Simulation summary

crystal	system	theory	remark	result
wurtzite aluminum nitride	pair made of a Zn-for-Al substitution and a N vacancy, net spin moment: 1 μB for charge -1, 0 μB for charge -2	r2SCAN	one charge would lose its carrier to a band; this method missed its lab check	E(-1/-2) - E_VBM 4.92 eV; E_CBM - E(-1/-2) -0.01 eV
monoclinic hafnium oxide	pair made of a Sn-for-Hf substitution and the Cu interstitial, most stable configuration of each charge state	DD-r²SCAN	not checked against measurements	E(+1/-1) - E_VBM 4.77 eV; ∂(ε(+1/-1) − E_VBM)/∂P 41 meV/GPa; pressure coefficient of EC − ε(+1/-1) -34 meV/GPa
baddeleyite (zirconia)	pair made of a Nb-for-Zr substitution and an O vacancy, most stable configuration of each charge state	r2SCAN	not checked against measurements	acceptor ionization energy (0/-1) 3.82 eV; ∂(ε(0/-1) − E_VBM)/∂P 24 meV/GPa; pressure coefficient of EC − ε(0/-1) -23 meV/GPa